Calculations on downeyite (selenious anhydride) (under +0.75% shear between [110] and [001]) with SevenNet-0+D3(BJ) (machine-learned potential) yield a strain energy per atom of -0.522 meV atom⁻¹ and a stress in shear of -0.080 GPa.

With GFN1-xTB (tight binding), we obtain for zincblende indium monophosphide (F-43m, no. 216) (ε_[110] = +2.4%, uniaxial) a strain energy per atom of 3.336 meV atom⁻¹ and a σ (uniaxial, tension positive) of 1.690 GPa.

With DFT-r2SCAN, we obtain for triclinic CaGe2O5 (P-1, no. 2) (under biaxial strain of -2% in the (100) plane) (remark: doubtful: two programs disagree under PBEsol) a strain energy per atom of 8.899 meV atom⁻¹.

Calculations on rhombohedral In6NP4As (R3, no. 146) (+2% (0001) biaxial strain, out-of-plane dimension fixed) with r2SCAN+rVV10 yield a strain energy per atom of 10.15 meV atom⁻¹ and an average in-plane stress (tensile positive) of 3.233 GPa.

Calculations on orthorhombic Al2BaSe2Te2 (Cccm, no. 66) (ε_[100] = +1%, uniaxial) with r2SCAN+D4+SOC yield a strain energy per atom of 0.668 meV atom⁻¹ and a σ (uniaxial, tension positive) of 0.660 GPa.

With rVV10, we obtain for monoclinic Bi2GaInS2 (Cm, no. 8) (under +3.38% shear between [001] and [010]) a strain energy per atom of 1.556 meV atom⁻¹ and a stress in shear of 0.500 GPa.

Calculations on orthorhombic Al3Ni5 (Cmmm, no. 65) (+3% (010) biaxial strain, out-of-plane dimension fixed) with CHGNet 0.3.0 (machine-learned potential) (remark: doubtful: it relaxed to a cell whose proportions differ from the given one's by over 8%) yield a strain energy per atom of 23.52 meV atom⁻¹ and an average in-plane stress (tensile positive) of 10.09 GPa.

With DFT (LDA), we obtain for 2-manganese tetraphosphide (under biaxial strain of -2% in the (010) plane) a strain energy per atom of 15.93 meV atom⁻¹ and an average in-plane stress (tensile positive) of -9.500 GPa.

With r2SCAN+rVV10, we obtain for monoclinic SnPbZnMgS4 (P2/m, no. 10) (ε_[010] = -1.2%, uniaxial) a strain energy per atom of 0.687 meV atom⁻¹ and a σ (uniaxial, tension positive) of -0.877 GPa.

Calculations on tetragonal silicon(IV) oxide (SiO2) (I-42d, no. 122) (ε = +3% along [110], all other strain components zero) with non-SCC DFTB (tight binding) yield a strain energy per atom of 2.227 meV atom⁻¹ and a σ (uniaxial, tension positive) of 1.688 GPa.

Calculations on orthorhombic ordered Ba0.75Ca0.25Te (Cmmm, no. 65) (under biaxial strain of -2% in the (001) plane) with DFT-r2SCAN yield a strain energy per atom of 6.667 meV atom⁻¹ and an average in-plane stress (tensile positive) of -1.335 GPa.

Calculations on orthorhombic ZnBeSeTe (Pmm2, no. 25) (ε = +1.5% along [001], all other strain components zero) with DFT-PBEsol yield a strain energy per atom of 1.153 meV atom⁻¹ and a σ (uniaxial, tension positive) of 1.404 GPa.